DFT results

A surface Si atom (bonded to 3 O, and to F of the adsorbate; 1.2 Å below the adsorbate-free surface's top heavy atom; one of 2 alike) beside reacted NF3 (split into FNO (with O from the slab, with no bond to the surface) and 2 × F (on Si)) on OH-terminated amorphous SiO2 (4.1 OH nm⁻²) (areal coverage of 0.69 per square nanometer) was studied in HSE06 ΔSCF on r2SCAN+rVV10 geometries (remark: its lab check passed, but had no case like this; one small patch, and a learned potential made the glass; the surface is metastable, as it has a lower form; other products may be lower), where its core-level Si 2p3/2 binding energy (from the vacuum level of the adsorbate-free surface, calibrated to one measured line) equals 109.26 eV and its core-level Si 2p3/2 binding-energy shift (relative to the substrate's own line) equals 0.34 eV.

Within ωB97M-V//PBE0-D3(BJ), the gas-phase reaction Ir(allyl)(cod) + NH3 → Ir(NH2)(cod) + propene (cod: 1,5-cyclooctadiene) (remark: not checked against measurements; a species has a lower, rearranged form) is found to have a reaction enthalpy at 298 K of 108.8 kJ/mol, a Gibbs energy of reaction at 298 K and 1 bar of 95 kJ/mol, a Gibbs energy of reaction at 500 K and 1 bar of 86 kJ/mol and a Gibbs energy of reaction at 700 K and 1 bar of 78 kJ/mol.

An O atom (bonded to 2 In and 2 Zn at 1.98 to 2.36 Å) in amorphous InGaZnO4 of low density (5.24 g/cm³) (defect-free, quenched sample 3) was studied in r²SCAN (remark: such values missed their lab check; a learned potential made the glass; the sign means little, as η is near 1), where its quadrupole coupling C_Q of ¹⁷O equals 2.41 MHz and its field-gradient asymmetry η equals 0.95.

Within PBE0-D3(BJ), the gas-phase reaction Si(NHiPr)(NMe2)3 → Si(NH2)(NMe2)3 + propene (remark: not checked against measurements) is found to have a reaction enthalpy at 298 K of 80.6 kJ/mol and a reaction entropy at 298 K and 1 bar of 194 J/(mol K).